Calculated properties

With DFT-PBEsol, we obtain for Ge3 S2 Se2 Sn3 Te2 (#8) a formation energy referenced to the Cm phases of Sn<sub>3</sub>Ge<sub>3</sub>Se<sub>4</sub>Te<sub>2</sub> and Sn<sub>3</sub>Ge<sub>3</sub>S<sub>4</sub>Te<sub>2</sub> of -0.881 meV per atom.